low quartz (SiO$_{2}$), C–Ga complex (C$_{Si}$–Ga$_{Si}$), charge state -1, C1 symmetry by DFT (r2SCAN) -> defect bond length d_C-O (shortest) 1.331 Å, total spin moment m$_{spin}$ 0 μB